First-principles data

We ran r²SCAN on a (112)-oriented T2-V5SiB2 surface and found that its surface energy is 3.47 J/m².
We ran r²SCAN on a (10-11)-oriented MoAlSi surface in No. 153 and found that its surface energy is 2.24 J/m².
We ran r²SCAN+rVV10 on a (101)-oriented In2SbP surface in No. 122 and found that its surface energy is 0.80 J/m².
We ran r²SCAN on a (101)-oriented CaMg4Ir surface in No. 51 and found that its surface energy is 0.75 J/m².
We ran r²SCAN on the (101) surface of CsTe4 in P21/c and found that its surface energy is 0.18 J/m².
We ran r²SCAN+rVV10 on a (010)-oriented Nb8Fe surface in No. 69 and found that its surface energy is 2.75 J/m².
We ran r²SCAN on a (10-11)-oriented Fe3ZnC surface in No. 166 and found that its surface energy is 1.95 J/m².
We ran r²SCAN on the (110) face of ordoñezite (ZnSb2O6) and found that its surface energy is 1.25 J/m².
When a (101)-oriented scheelite RbReO4 surface is calculated with r²SCAN, the surface energy is 0.20 J/m².
When a (11-26)-oriented Mg3MnNi8 surface in No. 160 is calculated with r²SCAN, the surface energy is 1.86 J/m².
When a (110)-oriented CaSi6N8 surface in No. 44 is calculated with r²SCAN (remark: may be polar), the surface energy is 2.43 J/m².
When a (111)-oriented Y5Ge6 surface in No. 65 is calculated with r²SCAN, the surface energy is 0.89 J/m².
We ran r²SCAN on a (111)-oriented double perovskite Sr2GdRuO6 surface and found that its surface energy is 1.19 J/m².
When a (100)-oriented GaAl4Sb5 surface in No. 44 is calculated with r²SCAN, the surface energy is 0.64 J/m².
We ran r²SCAN+rVV10 on a (110)-oriented In4SnSe8 surface in No. 81 (remark: may be polar) and found that its surface energy is 0.56 J/m².
When the (10-2) surface of CoPt3Bi8 in P2/m (no spin) is calculated with r²SCAN+rVV10, the surface energy is 0.96 J/m².
When the (120) surface of Mg2GaSbN4 in Pmn21 is calculated with r²SCAN+rVV10, the surface energy is 1.65 J/m².
When a (001)-oriented Cs2ZnZrSe4 surface in No. 70 is calculated with r²SCAN+rVV10, the surface energy is 0.16 J/m².
When a (11-23)-oriented Mn2AlCr3Se8 surface in No. 166 is calculated with r²SCAN, the surface energy is 0.75 J/m².
We ran r²SCAN+rVV10 on the (10-1) surface of PrY3S6 in P21/m and found that its surface energy is 0.95 J/m².
When a (100)-oriented Fe5Sn2B surface in No. 140 is calculated with r²SCAN (remark: perhaps lowered by a distortion), the surface energy is 1.00 J/m².
When the (201) surface of YSb3S6 in P21/m is calculated with r²SCAN+rVV10, the surface energy is 0.41 J/m².
When a (100)-oriented In2ZrSe3 surface in No. 11 is calculated with r²SCAN, the surface energy is 0.10 J/m².
When a (0001)-oriented InAlS3 surface in No. 169 is calculated with r²SCAN+rVV10 (remark: may be polar), the surface energy is 0.67 J/m².